Ti(NH)F3* fragmentation step giving TiF3* + NH* on a TiN(100) slab with an N/Ti mixed termination
functional: rev-vdW-DF2
Ti–N distance in the transition state, breaking bond: 3.96 Å
imaginary frequency of the transition state (magnitude, rigid slab): 136 cm-1
Bader charge on the adsorbate in the transition state (net): -1.22 e
ΔZPE‡ (forward): -0.05 eV